First-principles data

Formula & Functional & Remark & Result \\
\hline
cubic TiC(100) deposited on full-Heusler Co$_2$MnSn(100) & r2SCAN+rVV10 & - & work of separation per unit area 4.50 J/m2; shortest distance across the interface 1.86 Å; work function difference (TiC minus Co$_2$MnSn) 0.28 eV \\
tetragonal Ni$_3$P(110) deposited on hexagonal Ba$_4$Ta$_2$O$_9$(0001) & r2SCAN+rVV10 & this method failed a lab check: work of separation & work of separation per unit area 0.37 J/m2 \\
rhombohedral AlF$_3$(10$\bar{1}$4) deposited on orthorhombic perovskite BaTiO$_3$(010) & r2SCAN+rVV10 & - & work of separation per unit area 1.34 J/m2; shortest distance across the interface 1.82 Å; interface dipole (ID) 3.23 eV \\
orthorhombic CaAg(010) deposited on monoclinic MgWO$_4$(010) & r2SCAN+rVV10 & this method failed a lab check: work of separation & work of separation per unit area 0.97 J/m2 \\
hexagonal NbN(10$\bar{1}$0) deposited on B1 HoS(100) & r2SCAN+rVV10 & - & work of separation per unit area 2.02 J/m2; shortest distance across the interface 2.23 Å; work function difference (NbN minus HoS) 3.36 eV \\
Fm-3m Rh(100) on I4/mmm Ba3In2O6(001) & r2SCAN+rVV10 & this method failed a lab check: work of separation & work of separation per unit area 1.26 J/m2 \\
F-43m BN(110) on Ia-3 Sc2O3(110) & r2SCAN+rVV10 & - & work of separation per unit area 1.88 J/m2; shortest distance across the interface 1.49 Å; interface dipole (ID) 2.69 eV \\
Fm-3m MnO(100) on Fm-3m CaS(100) & r2SCAN+rVV10 & - & work of separation per unit area 0.79 J/m2; shortest distance across the interface 2.47 Å; interface dipole (ID) -0.06 eV \\
A15 Nb$_3$Te(100) deposited on hexagonal Mg(10$\bar{1}$0) & r2SCAN+rVV10 & - & work of separation per unit area 2.31 J/m2; shortest distance across the interface 2.78 Å; work function difference (Nb$_3$Te minus Mg) 0.22 eV \\
tetragonal InGaP$_2$(100) [zincblende (110)] deposited on tetragonal CuAlSe$_2$(110) & r2SCAN+rVV10 & - & work of separation per unit area 1.50 J/m2; shortest distance across the interface 2.20 Å; interface dipole (ID) 0.03 eV \\
MgCu2-type YPt$_2$(100) deposited on tetragonal WO$_3$(001) & r2SCAN+rVV10 & this method failed a lab check: work of separation & work of separation per unit area 2.92 J/m2 \\
P6/mmm YGa2(0001) on C2/m CuAl(001) & r2SCAN+rVV10 & - & work of separation per unit area 2.92 J/m2; shortest distance across the interface 2.59 Å; work function difference (YGa$_2$ minus CuAl) -0.57 eV \\